Computed values

r2SCAN gives Fe2 Mo1 V1 [P4/mmm] a mean Bader charge on vanadium atoms of 0.80 e, a mean Bader charge on molybdenum atoms of 0.09 e and a mean Bader charge on iron atoms of -0.45 e.
r2SCAN gives Mn3 Pt12 Rh1 [P4/mmm] a mean Bader charge on manganese atoms of 1.13 e, a mean Bader charge on rhodium atoms of 0.31 e and a mean Bader charge on platinum atoms of -0.31 e.
r2SCAN+rVV10 gives C10H8Cl2N2OSV [P-1] a mean Bader charge on chlorine atoms of -0.67 e.
r2SCAN gives Ca1 Ga2 Sc1 [Amm2] a mean Bader charge on calcium atoms of 1.34 e, a mean Bader charge on scandium atoms of 1.47 e and a mean Bader charge on gallium atoms of -1.40 e.
r2SCAN+rVV10 gives TlAuBr6 [P-1] a mean Bader charge on thallium atoms of 1.10 e, a mean Bader charge on gold atoms of 0.54 e and a mean Bader charge on bromine atoms of -0.27 e.
r2SCAN+rVV10 gives C12H8CuN8NiO4 [C2/c] a mean Bader charge on copper atoms of 1.20 e, a mean Bader charge on nickel atoms of 1.28 e, a mean Bader charge on carbon atoms of 0.46 e, a mean Bader charge on oxygen atoms of -1.24 e, a mean Bader charge on nitrogen atoms of -0.49 e and a mean Bader charge on hydrogen atoms of 0.11 e.
r2SCAN predicts that Ba1 Lu1 N7 Si4 [P63mc] has a mean Bader charge on barium atoms of 1.48 e, a mean Bader charge on lutetium atoms of 2.13 e, a mean Bader charge on silicon atoms of 3.14 e and a mean Bader charge on nitrogen atoms of -2.31 e.
r2SCAN gives ordered BaMg1.5Cd0.5 [P63/mmc] a mean Bader charge on barium atoms of 0.95 e, a mean Bader charge on magnesium atoms of 0.18 e and a mean Bader charge on cadmium atoms of -2.43 e.
r2SCAN predicts that La2 O1 S2 [Cmc21] has a mean Bader charge on lanthanum atoms of 2.00 e, a mean Bader charge on oxygen atoms of -1.35 e and a mean Bader charge on sulfur atoms of -1.32 e.
r2SCAN gives Ca2CmSbO6 [Pc] a mean Bader charge on calcium atoms of 1.59 e, an average QTAIM charge on Cm of 2.11 e, a mean Bader charge on antimony atoms of 3.03 e and a mean Bader charge on oxygen atoms of -1.39 e.
r2SCAN predicts that Al8 Sc1 Zr3 [R3m] has a mean Bader charge on scandium atoms of 1.37 e, a mean Bader charge on zirconium atoms of 0.94 e and a mean Bader charge on aluminum atoms of -0.52 e.
r2SCAN+rVV10 gives N [R-3c] a mean Bader charge on nitrogen atoms of 0.00 e.
r2SCAN+rVV10 gives Sm(IO3)3·2H2O [P-1] a mean Bader charge on samarium atoms of 2.34 e, a mean Bader charge on hydrogen atoms of 0.63 e, a mean Bader charge on iodine atoms of 2.72 e and a mean Bader charge on oxygen atoms of -1.18 e.
r2SCAN predicts that La2 Pd1 Rh4 Sn3 [P-4m2] has a mean Bader charge on lanthanum atoms of 1.52 e, a mean Bader charge on rhodium atoms of -0.81 e, a mean Bader charge on palladium atoms of -0.55 e and a mean Bader charge on tin atoms of 0.25 e.
r2SCAN+rVV10 gives Ba1 Bi4 Br2 O6 [I4/mmm] a mean Bader charge on barium atoms of 1.59 e, a mean Bader charge on bismuth atoms of 1.80 e, a mean Bader charge on oxygen atoms of -1.25 e and a mean Bader charge on bromine atoms of -0.66 e.
r2SCAN gives Ca1 Cu2 Ge2 Mg1 [P-3m1] a mean Bader charge on calcium atoms of 1.39 e, a mean Bader charge on magnesium atoms of 1.62 e, a mean Bader charge on copper atoms of -0.51 e and a mean Bader charge on germanium atoms of -1.00 e.